Simulation summary

* amorphous In-Ga oxide (In:Ga = 3:1), In atom (bonded to 5 O and 1 H; to 6 O without the defect; 2.34 Å from the defect) at an O vacancy holding one H (charge -1; as H on metal; the missing O was bonded to 4 In; nearest metals In at 2.0 Å, In at 2.3 Å, In at 2.3 Å, In at 2.3 Å and In at 3.6 Å): DFT (r2SCAN) (remark: such values missed their lab check, which had only other elements; a learned potential made the glass; it may ionize in a larger cell; metals trap two of the electrons, and in HSE06 such forms are almost never as stable as charge +1) ¹¹⁵In NQCC (C_Q) 197 MHz, η_Q 0.85
* amorphous indium zinc oxide with an atomic In:Zn ratio of 1:3, In atom (bonded to 6 O; 3.21 Å from the defect) at an O vacancy with one H 2.4 Å away (charge -1; as H on metal; the missing O was bonded to 1 In and 3 Zn; the metals nearest to the vacant site are In at 1.7 Å, Zn at 1.8 Å, Zn at 2.0 Å, Zn at 2.3 Å and In at 3.3 Å): LAK on r2SCAN geometries (remark: such values missed their lab check, which had only other elements; a learned potential made the glass; it may ionize in a larger cell; metals trap two of the electrons, and in HSE06 such forms are almost never as stable as charge +1) ¹¹⁵In NQCC (C_Q) -195 MHz
* amorphous In-Zn oxide (In:Zn = 5:1), In atom (bonded to 6 O; 3.95 Å from the defect) at an O vacancy (charge 0; the missing O was bonded to 3 In; nearest metals In at 1.6 Å, In at 1.9 Å, In at 2.1 Å, In at 3.6 Å and In at 3.6 Å): LAK on r2SCAN geometries (remark: such values missed their lab check, which had only other elements; a learned potential made the glass) ¹¹⁵In NQCC (C_Q) -80 MHz
* amorphous indium zinc oxide with an atomic In:Zn ratio of 1:5, In atom (bonded to 5 O; to 6 O without the defect; 2.53 Å from the defect) at an O vacancy (charge 0; the missing O was bonded to 1 In and 3 Zn; nearest metals Zn at 1.5 Å, Zn at 2.0 Å, Zn at 2.4 Å, In at 2.5 Å and Zn at 3.1 Å): HSE06 on r2SCAN geometries (remark: such values missed their lab check, which had only other elements; a learned potential made the glass) ¹¹⁵In NQCC (C_Q) 249 MHz